{"formula": "the reaction N2H4* + Cl* → NH2NH* + HCl* on Ru(0001) precovered with 6.9 Cl per nm²", "case": "1.02 nm² cell", "xc": "rev-vdW-DF2", "remark": "this method missed its lab check on clean surfaces' barriers; the barrier may be too high, as the path starts above the reactants' lowest state", "E_TS − E_IS, with the reactants adsorbed separately as the initial state [eV]": 1.51}
{"formula": "step in which adsorbed MoO2F2 and adsorbed Zn react to give adsorbed MoO2F and adsorbed ZnF on Mo(110)", "xc": "r2SCAN+rVV10//rev-vdW-DF2", "remark": "the same calculation in rev-vdW-DF2 missed its lab check; the saddle is only one stage's, and another may be higher; a lower path, on which other bonds change too, may exist; the barrier may be too low, as DFT didn't follow the whole path; DFT didn't follow the whole path", "E_TS − E_IS, with the reactants adsorbed separately as the initial state [eV]": 0.87}
{"formula": "step in which adsorbed CH2CHCHCH2 and adsorbed O react to give adsorbed CH2CHCCH2 and adsorbed OH on Rh(211)", "xc": "r2SCAN+rVV10//rev-vdW-DF2", "remark": "the same calculation in rev-vdW-DF2 missed its lab check; the slab's lower magnetic state isn't used", "E_TS − E_IS, with the reactants adsorbed separately as the initial state [eV]": 1.74}
{"formula": "the reaction CCHCH2CCCHCHC* + O* → CCHCHCCCH2CC* + OH* on Ir(211)", "xc": "rev-vdW-DF2", "remark": "this method missed its lab check", "E_TS − E_IS, with the reactants adsorbed separately as the initial state [eV]": 1.93}